DFT results

At the HSE06 level, In2SnO5 (space group Cmcm) shows a mean electron mass of 0.24 electron masses. According to LDA, TiP2S6 (space group R3) has a mean electron mass of 1.17 electron masses. At the vdW-DF level, Cu2CdSiO4 (space group C2/m) shows a mean electron mass of 0.42 electron masses. According to HISS+SOC, Ca2SrHf2O7 (space group I4/mmm) has a mean electron mass of 0.50 electron masses. According to optB88-vdW, Al3BNP3 (space group Cm) has a mean electron mass of 0.21 electron masses. At the PBEsol level, Be3Zn2Se5 (space group R3m) shows a mean electron mass of 0.37 electron masses. At the EV93 level, Ca3Ta2O8 (space group R-3m) shows a mean electron mass of 0.50 electron masses. At the rMGGAC level, KAlS2 (space group I-4m2) shows a mean electron mass of 0.44 electron masses. According to vdW-DF3-opt1, NaGeP (space group P3m1) has a mean electron mass of 0.25 electron masses. At the HISS level, NaBaAgGeSe4 (space group I-4) shows a mean electron mass of 0.48 electron masses. At the LDA level, TlMgAlI2Br4 (space group C2) shows a mean electron mass of 0.58 electron masses. According to LAK, BiSbS2Br2 (space group P-1) has a mean electron mass of 0.34 electron masses. At the HSEsol+SOC level, Cd4S3Te (space group Cm) shows a mean electron mass of 0.14 electron masses. According to LDA, CaCdPH (space group P63mc) has a mean electron mass of 0.44 electron masses. According to LDA+SOC, Ga2AlAsS3 (space group Cm) has a mean electron mass of 0.15 electron masses. At the PBEsol level, Na3In2GaO6 (space group C2/m) shows a mean electron mass of 0.28 electron masses.